Simulation summary

Calculations on Ce2AlGe6 (C2/m) with DFT (r2SCAN) yield a shear modulus of 46.9 GPa, a Young's modulus of 116 GPa, a Poisson ratio of 0.24, a density of 6.41 g/cm³, a hydrostatic bulk modulus of 73.3 GPa and a universal anisotropy index of 0.22.

With DFT (r2SCAN), we obtain for Rh5Ir2Pt (I4/mmm) a shear modulus of 170 GPa, a Young's modulus of 430 GPa, a Poisson ratio of 0.26, a density of 16.2 g/cm³, a hydrostatic bulk modulus of 302 GPa and a universal anisotropy index of 0.20.

Calculations on LaMg4Cu (P-62m) with DFT (r2SCAN) yield a shear modulus of 19.3 GPa, a Young's modulus of 50.8 GPa, a Poisson ratio of 0.31, a density of 3.57 g/cm³, a hydrostatic bulk modulus of 45.2 GPa and a universal anisotropy index of 3.1.

Calculations on Zn(BF4)F (C2/c) with DFT (r2SCAN) yield a shear modulus of 19.4 GPa, a Young's modulus of 48.7 GPa, a Poisson ratio of 0.25, a density of 3.40 g/cm³, a hydrostatic bulk modulus of 24.9 GPa and a universal anisotropy index of 3.1.

With DFT (r2SCAN), we obtain for SrCu6Ge2 (P4/mmm) a shear modulus of 47.0 GPa, a Young's modulus of 121 GPa, a Poisson ratio of 0.28, a density of 7.36 g/cm³, a hydrostatic bulk modulus of 93.3 GPa and a universal anisotropy index of 1.5.

With DFT (r2SCAN), we obtain for Sr2SiO3Cl2 (I4/m) a shear modulus of 25.8 GPa, a Young's modulus of 68.1 GPa, a Poisson ratio of 0.32, a density of 3.58 g/cm³, a hydrostatic bulk modulus of 61.7 GPa and a universal anisotropy index of 0.81.

With DFT (r2SCAN), we obtain for CaCu2Al (R-3m) a shear modulus of 34.7 GPa, a Young's modulus of 87.9 GPa, a Poisson ratio of 0.27, a density of 4.18 g/cm³, a hydrostatic bulk modulus of 58.3 GPa and a universal anisotropy index of 2.2.

Calculations on Ba3Ag2Sn2 (C2/m) with DFT (r2SCAN) yield a shear modulus of 14.1 GPa, a Young's modulus of 36.7 GPa, a Poisson ratio of 0.30, a density of 5.75 g/cm³, a hydrostatic bulk modulus of 30.4 GPa and a universal anisotropy index of 0.50.

With DFT (r2SCAN), we obtain for Y5Cr2C7 (Cmmm) a shear modulus of 73.0 GPa, a Young's modulus of 183 GPa, a Poisson ratio of 0.25, a density of 5.31 g/cm³, a hydrostatic bulk modulus of 122 GPa and a universal anisotropy index of 1.1.

With r2SCAN+rVV10, we obtain for HgIn4Te3 (P2/c) a shear modulus of 12.5 GPa, a Young's modulus of 33.9 GPa, a Poisson ratio of 0.36, a density of 7.40 g/cm³, a hydrostatic bulk modulus of 39.7 GPa and a universal anisotropy index of 2.8.

With r2SCAN+rVV10, we obtain for Ta3Se2 (Aem2) a shear modulus of 63.5 GPa, a Young's modulus of 157 GPa, a Poisson ratio of 0.24, a density of 11.8 g/cm³, a hydrostatic bulk modulus of 92.6 GPa and a universal anisotropy index of 0.43.

Calculations on ScZn2Sn2 (Cmcm) with DFT (r2SCAN) yield a shear modulus of 38.0 GPa, a Young's modulus of 97.6 GPa, a Poisson ratio of 0.28, a density of 6.98 g/cm³, a hydrostatic bulk modulus of 75.3 GPa and a universal anisotropy index of 0.25.

With DFT (r2SCAN), we obtain for Sc4SbN3 (P6_3/mmc) a shear modulus of 96.6 GPa, a Young's modulus of 239 GPa, a Poisson ratio of 0.24, a density of 5.09 g/cm³, a hydrostatic bulk modulus of 153 GPa and a universal anisotropy index of 0.01.

Calculations on LaRuPtGe2 (P4/nmm) with DFT (r2SCAN) yield a shear modulus of 52.8 GPa, a Young's modulus of 141 GPa, a Poisson ratio of 0.33, a density of 10.1 g/cm³, a hydrostatic bulk modulus of 140 GPa and a universal anisotropy index of 0.09.

Calculations on LaNi2In (Pmma) with DFT (r2SCAN) yield a shear modulus of 28.2 GPa, a Young's modulus of 75.8 GPa, a Poisson ratio of 0.35, a density of 7.97 g/cm³, a hydrostatic bulk modulus of 80.8 GPa and a universal anisotropy index of 5.4.

Calculations on Ca5AgZn2 (I4/mcm) with DFT (r2SCAN) yield a shear modulus of 12.1 GPa, a Young's modulus of 32.1 GPa, a Poisson ratio of 0.32, a density of 3.11 g/cm³, a hydrostatic bulk modulus of 30.2 GPa and a universal anisotropy index of 0.85.

Calculations on Bi4Se5S (C2/m) with r2SCAN+rVV10 yield a shear modulus of 20.4 GPa, a Young's modulus of 51.2 GPa, a Poisson ratio of 0.25, a density of 7.06 g/cm³, a hydrostatic bulk modulus of 31.0 GPa and a universal anisotropy index of 1.5.

With DFT (r2SCAN), we obtain for Rb3PdH5 (P4/mbm) a shear modulus of 8.2 GPa, a Young's modulus of 21.0 GPa, a Poisson ratio of 0.28, a density of 3.40 g/cm³, a hydrostatic bulk modulus of 16.0 GPa and a universal anisotropy index of 0.44.

Calculations on FeIrAl2 (I4/mmm) with DFT (r2SCAN) yield a shear modulus of 121 GPa, a Young's modulus of 302 GPa, a Poisson ratio of 0.25, a density of 9.80 g/cm³, a hydrostatic bulk modulus of 199 GPa and a universal anisotropy index of 0.33.

With r2SCAN+U, we obtain for SrV6O11 (Cc) a shear modulus of 86.3 GPa, a Young's modulus of 225 GPa, a Poisson ratio of 0.30, a density of 4.95 g/cm³, a hydrostatic bulk modulus of 191 GPa and a universal anisotropy index of 0.13.

Calculations on BaSn2As2 (R-3m) with r2SCAN+rVV10 yield a shear modulus of 32.3 GPa, a Young's modulus of 78.3 GPa, a Poisson ratio of 0.21, a density of 5.96 g/cm³, a hydrostatic bulk modulus of 44.7 GPa and a universal anisotropy index of 1.6.

With DFT (r2SCAN), we obtain for La3Mg3Ir2Pd (P-62m) a shear modulus of 28.3 GPa, a Young's modulus of 75.5 GPa, a Poisson ratio of 0.34, a density of 7.91 g/cm³, a hydrostatic bulk modulus of 76.4 GPa and a universal anisotropy index of 0.32.

With DFT (r2SCAN), we obtain for SrTaSbO6 (P-31c) a shear modulus of 46.6 GPa, a Young's modulus of 121 GPa, a Poisson ratio of 0.30, a density of 6.17 g/cm³, a hydrostatic bulk modulus of 87.3 GPa and a universal anisotropy index of 1.3.

With DFT (r2SCAN), we obtain for Hf3Ni2Pt2As4 (Pm) a shear modulus of 55.6 GPa, a Young's modulus of 146 GPa, a Poisson ratio of 0.31, a density of 11.9 g/cm³, a hydrostatic bulk modulus of 121 GPa and a universal anisotropy index of 0.45.